| formula | symmetry | method | bulk modulus [GPa] |
|---|---|---|---|
| tetragonal VNi2Zn | P4/mmm, tetragonal | HSE06 hybrid DFT | 188 |
| half-Heusler NbRhSn | - | PET-OMAD-S (machine-learned potential) | 154 |
| hexagonal YRh3Sn2 | P6mm, hexagonal | PET-OMat-S (machine-learned potential) | 121 |
| cubic RaHfO3 | Pm-3m, cubic | PET-MAD-S 1.6 (machine-learned potential) | 147 |
| tetragonal Pb3ZnS4 | P4/mmm, tetragonal | DFT (PBEsol) | 55 |
| hexagonal Sc2GeTe | P63/mmc, hexagonal | MACE-MPA-0 (machine-learned potential) | 66 |
| Ca2CdP2 | P3m1 | PET-OMat-S (machine-learned potential) | 47 |
| BaGa2O4 | C2 | HSE06 hybrid DFT | 74 |
| hexagonal HfNi6Al | P-6m2, hexagonal | MACE-MPA-0 (machine-learned potential) | 167 |
| HfZrCo2Zn | Imm2 | DFT (PBEsol) | 162 |
| BaMgAu2 | R-3m | MACE-MPA-0 (machine-learned potential) | 38 |
| orthorhombic PtCu3 | Pmmm, orthorhombic | PET-OMAD-S (machine-learned potential) | 175 |